Q: What does PBE0-D3(BJ)/SMD//B3LYP-D4 with no outer waters and a literature proton hydration energy give for the aqueous half-reaction [Cu(NH2OH)3(H2O)3]²⁺ + e⁻ ⇌ [Cu(NH2OH)3]⁺ + 3 H2O (ligand, in any protonation state: hydroxylamine) (remark: the same calculation in ωB97M-V/SMD missed its lab check; the method's mean absolute error on like measurements is 0.38 V)?
A: The standard reduction potential vs SHE is 0.40 V.

Q: What does RPBE//rev-vdW-DF2 give for Si* + MoBr4* → SiBr* + MoBr3* on Si-terminated Mo5Si3(110) (remark: this method puts whole depositions too far uphill)?
A: The reaction energy (each species adsorbed separately) is -1.86 eV.

Q: What does LAK on r2SCAN geometries give for an In atom (bonded to 6 O at 2.11 to 2.29 Å) in amorphous oxide of In and Zn in the atomic ratio 5:1 (pristine structure from quench run 6) (remark: such values missed their lab check, which had only other elements; a learned potential made the glass)?
A: The quadrupole coupling C_Q of ¹¹⁵In is -191 MHz.

Q: What does B3LYP-D4/C-PCM give for the first transition state in the aqueous oxidation of the Si-Si bond of SiH(OH)-SiH2 in the ring SiH(OH)(SiH2)3 (a cluster model of amorphous silicon) by H2O2 (3 further explicit waters, etchant at 1 mol/L, multistep oxidation; at this point: Si-O forms and H transfer)?
A: The Si-Si distance (bond to the leaving group) is 2.381 Å, the magnitude of the imaginary frequency is 511 cm-1, the Si-O distance (forming bond) is 1.964 Å and the angle between the forming bond and the bond to the leaving group is 89 degrees.